First-principles data

Within PET-OMAD-S (machine-learned potential), the Si_Ge defect in Y6ZnGeN8 in No. 111 (site fraction 1/4) is found to have a substitution energy of -1.9 eV. A (100)-oriented surface of ordered FrBr0.8I0.2 in No. 71 (thickness t = 5.2 Å) was studied in HSEsol, where its ionization potential equals 5.9 eV. Cu substituting for Pt in PtAs in P-3m1 (1 in 18) was studied in HSE06 (remark: doubtful: it includes the strain energy of another functional's geometry), where its substitution energy equals 1.4 eV. The Te_P defect in RaCd2P2 (radium cadmium phosphide) in No. 164 (site fraction 1/12) was studied in HSE06, where its theoretical widest gap near the Fermi level equals 1.089 eV and its theoretical gap between filled and empty levels equals 0.000 eV. The Al_Cd defect in ordered Mg0.25Cd0.25Hg0.5Te in No. 111 (site fraction 1/4) was studied in PET-OMat-S (machine-learned potential), where its substitution energy equals 0.1 eV. Within MACE-MPA-0 (machine-learned potential), the Ca-Cu-Au-Al compound CaCu2Au2Al8 in No. 12 is found to have a formation energy of -0.3 eV/atom. CsRbMn2Br6 in P-6m2 was studied in HISS (remark: not the ground state), where its volume equals 33 Å³/atom. ZrTi2Mn in P4/mmm was studied in GGA-PBEsol, where its bulk modulus equals 130 GPa.